Simulation summary

crystal; system; functional; remark; surface reaction barrier from the adsorbed reactant, E_act [eV]; saddle-point energy relative to the separated reactants [eV]; overall reaction barrier, maximum energy rise from any state to a subsequent state, including product desorption [eV]
alpha-cristobalite SiO2 (101) surface, single silanol coverage 4.9 /nm²; "reaction O-Co(C5H5)* + HCOOH → O-Co(O2CH)* + CpH (co-reactant's ligand exchange; following O-H* + CoCp2 → O-Co(C5H5)* + CpH; the grafted Co is bonded to one O and one OH of the surface), 1.63 nm² cell"; ωB97M-V//r²SCAN+rVV10; "r2SCAN+rVV10 missed its lab check on barriers; a lower path may exist; a spin crossing wasn't calculated; its electronic state is in doubt; the reference surface isn't in its lowest form"; 0.71; -0.17; 0.71